| Compound | Space group | System | Theory | Remark | Vacuum work function [eV] |
|---|---|---|---|---|---|
| VPd2Ag | P4/mmm | (110) surface, 3.9 Å film | PBEsol+SOC | - | 4.65 |
| tetragonal InAu2Mg3(101) surface | P4/mmm | 6.3-Å-thick slab | DFT-PBEsol | - | 3.97 |
| Pd3Se | Cmcm | (100) surface, 11.5 Å film | optB88-vdW | - | 4.57 |
| NbPtSeSTe2 | - | sheet | DFT (LDA) | doubtful | 4.70 |